| formula | symmetry | case | functional | remark | result |
|---|---|---|---|---|---|
| L12 YIn3 | - | - | GGA-PBE | without LO-TO splitting | highest Γ-point phonon frequency 156 cm⁻¹ |
| Be2TaVC2 | P-6m2 | +1.5% biaxial strain in the (10-10) plane | PET-OMat-S (machine-learned potential) | - | elastic strain energy 6.313 meV per atom; mean in-plane stress σ∥ (positive = tensile) 7.492 GPa |
| Cs2SnBr6 | Fm-3m | - | GGA-PBE | - | lowest Γ-point phonon frequency excluding acoustic modes (imaginary reported as negative) 20.39 cm⁻¹ |
| VSn2S3Se3 | P3m1 | - | PBE+D3(BJ) | - | electronic DOS in a window of about ±0.2 eV centered on the Fermi energy 0.247 states/eV per atom; spin polarization near the Fermi level 74.22 %; maximum atom-resolved spin moment 1.236 Bohr magnetons |
| YGaAlN3 | Cm | +1.5% uniaxial strain along [001] | HSE06@PBE | - | calculated E_gap 3.84 eV |
| ZnSnN2 | R3m | - | optB88-vdW | - | volume per atom 14.2 A^3/atom |
| NaSnP | P63mc | +1% biaxial strain in the (10-10) plane | GGA-PBE | - | volume per atom 26.6 A^3/atom |
| SiGe | P63/mmc | -1.2% uniaxial strain along [11-20] | PET-OMat-S (machine-learned potential) | - | elastic strain energy 1.398 meV per atom; uniaxial stress σ (positive in tension) -1.667 GPa |
| Hf5NbN6 | P2/m | - | GGA-PBEsol | - | volume per atom 11.2 A^3/atom |
| Mo | Im-3m | - | WC | - | electronic DOS in a window of about ±0.2 eV centered on the Fermi energy 0.624 states/eV per atom; mean Fermi speed 8.035 10⁵ m/s |
| SiZrO4 | Pmmn | - | DFT-LDA | - | direction-averaged hole mass mh (harmonic mean) 1.142 m_0 |
| YCu4Al8 | I4/mmm | -1.5% uniaxial strain along [110] | GGA-PBE | - | calculated E_gap 0.00 eV |